First-principles data

a-SiO₂ with OH coverage of 4.1 nm⁻², surface Si atom (bonded to 3 O, and to O of the adsorbate; 3.5 Å below the adsorbate-free surface's top heavy atom) beside reacted HCHO (inserted into a surface Si-O bond), coverage = 0.69/nm2
functional: r2SCAN+rVV10
remark: one small patch, and a learned potential made the glass; the surface is metastable, as it has a lower form; other products may be lower
smallest bond length d(Si–O): 1.61 Å
longest Si–O bond length: 1.62 Å
Si(surface)-O(adsorbate) bond distance: 1.63 Å